r2SCAN run on monoclinic Sb2Ti4O11 (C2/m) finished: hole effective mass m_h* harmonically averaged over directions = 2.434 m0